Simulation summary

Task: estimate the HISS result for an O vacancy with added H near the interface of amorphous Al2O3 on β-Ga2O3(-201) (6.0 Å into the β-Ga2O3 from interface 1) (remark: one site in one model; the passivant doesn't stay bonded at the defect; its depth differs with its charge; not checked against measurements).
Answer: passivation reaction energy (negative if exothermic) exchanging atoms with H2 molecules (Fermi level at mid-gap of β-Ga2O3) -0.62 eV

Task: estimate the HISS result for an O vacancy with added 2 H near the interface of SiO2 on Si(001) (model 3) (1.8 Å into the amorphous SiO2 from interface 1) (remark: one site in one model; its depth differs with its charge; not checked against measurements).
Answer: passivation reaction energy (negative if exothermic) exchanging atoms with H2 molecules (Fermi level at mid-gap of Si) -0.83 eV

Q: What does HISS give for an N vacancy with added 2 H near the interface of Si3N4 on the polar faces of GaN (1.5 Å into the amorphous Si3N4 from interface 1, the Ga face, (0001), of GaN against Si3N4) (remark: one site in one model; the defect moves or rebonds away from this site; not checked against measurements)?
A: The passivation reaction energy (negative if exothermic) exchanging atoms with H2 molecules (Fermi level at mid-gap of GaN) is -1.27 eV.

Q: What does HISS give for C replacing O, plus added H, near the interface of an amorphous HfO2 layer on amorphous InGaZnO4 (6.1 Å into the amorphous InGaZnO4 from interface 1) (remark: one site in one model; includes a wider rearrangement of the stack; an unsure charge correction; the passivant doesn't stay bonded at the defect; its depth differs with its charge; not checked against measurements)?
A: The passivation reaction energy (negative if exothermic) exchanging atoms with H2 molecules (Fermi level at mid-gap of amorphous InGaZnO4) is -1.83 eV.

Q: What does r2SCAN meta-GGA give for a Si dangling bond (backed by two Si and one Ge) with added H near the interface of nitrided SiO2 on Si0.75Ge0.25(110) strained to Si (1.0 Å into the Si0.75Ge0.25 from interface 2) (remark: one site in one model; a lower structure may be missing; the same calculation in HSE06 missed its lab check)?
A: The passivation reaction energy (negative if exothermic) exchanging atoms with H2 molecules (Fermi level at mid-gap of Si0.75Ge0.25) is -1.10 eV.

Q: What does HISS give for a nitrogen dangling bond with two Ga neighbours and one Al neighbour plus an added H atom, near the interface of Si3N4 grown on the polar faces of Al0.25Ga0.75N (1.0 Å into the Al0.25Ga0.75N from interface 2, the N face, (000-1), of Al0.25Ga0.75N against Si3N4) (remark: one site in one model; the defect moves or rebonds away from this site; a lower structure may be missing; not checked against measurements)?
A: The passivation reaction energy (negative if exothermic) exchanging atoms with H2 molecules (Fermi level at mid-gap of Al0.25Ga0.75N) is -1.32 eV.

Q: What does r2SCAN meta-GGA give for an O dangling bond (backed by one Ge) with added H near the interface of GeO2 on Ge(110) (1.6 Å into the amorphous GeO2 from interface 1) (remark: one site in one model; the defect moves or rebonds away from this site; its rebonding leaves an atom further out short of a bond; a lower structure may be missing; not checked against measurements)?
A: The passivation reaction energy (negative if exothermic) exchanging atoms with H2 molecules (Fermi level at mid-gap of Ge) is -1.34 eV.

Task: estimate the HISS result for an O dangling bond (back-bonded to two Al atoms) with added H near the amorphous Al2O3/monolayer MoS2 interface (1.3 Å into the amorphous Al2O3 from interface 1) (remark: one site in one model; the defect moves or rebonds away from this site; a lower structure may be missing; not checked against measurements).
Answer: passivation reaction energy (negative if exothermic) exchanging atoms with H2 molecules (Fermi level at mid-gap of monolayer MoS2) -2.30 eV

Task: estimate the HSE06 hybrid DFT result for an O vacancy decorated with 2 H near the interface of Al2O3 on an As-terminated In0.5Ga0.5As(001) substrate (1.0 Å into the amorphous Al2O3 from interface 1, the upper As-terminated (001) face of In0.5Ga0.5As against Al2O3) (remark: one site in one model; includes a wider rearrangement of the stack; not checked against measurements).
Answer: passivation reaction energy (negative if exothermic) exchanging atoms with H2 molecules (Fermi level at mid-gap of In0.5Ga0.5As) 0.14 eV

Task: estimate the HSE06 hybrid DFT result for P on Si's site with added H near the interface of Si3N4 on Si(001) (1.2 Å into the Si from interface 1) (remark: one site in one model; not checked against measurements).
Answer: passivation reaction energy (negative if exothermic) exchanging atoms with H2 molecules (Fermi level at mid-gap of Si) 0.10 eV